Within PET-OMat-S (machine-learned potential), ZnAu2CaSr in Imm2 is found to have a bulk modulus of 48 GPa.

ordered Ba0.8Ca0.2Se in R-3m was studied in DFT-r2SCAN, where its volume equals 34 Å³ per atom.

BiMg2N3 in Cmc21 was studied in DFT-r2SCAN, where its volume equals 14 Å³ per atom.

Al3B2P3As2 in R3m was studied in DFT-HSE06, where its calculated smallest direct gap equals 1.340 eV.

Within DFT (LDA), half-Heusler GaPtTa is found to have a volume of 17 Å³ per atom.

Within mBEEF, Pd2PtSc in P4/mmm is found to have a volume of 15 Å³ per atom.

Within optPBE-vdW, NbTaBi2O8 in P2 (remark: doubtful) is found to have a mean electron effective mass of 1.58 electron masses.

Within DFT (LDA), Cu5Co in P4/mmm (at the lattice parameters of CoPt5) is found to have a net magnetic moment of 0.3 μB per atom.

Within DFT-HSE06, Hg4Be2TeSe5 in Cm is found to have a calculated band gap of 1.0 eV.

YNiSi in P4/nmm was studied in DFT (LDA), where its volume equals 17 Å³ per atom.

Ga4PAsSb2 in Pmm2 was studied in PBEsol+D4+SOC (remark: doubtful: the gap is so narrow that the bands may be crossed or inverted), where its calculated band gap equals 0.1 eV.

Within TASK, TlCuGeS4 in I-4 is found to have a hole mass (harmonic mean over directions) of 0.505 m_e.

Within DD-r2SCANH+SOC, MgZnSi2P4 in I-4 is found to have a calculated smallest direct gap of 2.159 eV.

Within DFT-HSE06, ZnBeS2 in Pmn21 is found to have a calculated smallest direct gap of 3.913 eV.

Within r2SCAN+D3(BJ), Ge2Bi2TeSe5 in Cm is found to have a hole mass (harmonic mean over directions) of 0.421 m_e, a highest zone-centre vibration of the computed cell of 317.6 cm⁻¹ and an energy of mixing from GeBiTe3 and GeBiSe3 in the P-31m structure of 3.339 meV/atom.

Within DFT-PBEsol, Mn4STe3 in R3m (remark: not the ground state) is found to have a volume of 27 Å³ per atom.